Simulation summary

At the PBE level, TaTi3Si4 (space group Pmmm) shows a near-Fermi-level density of states (DOS, window half-width ≈ 0.2 eV) of 0.575 states/eV per atom.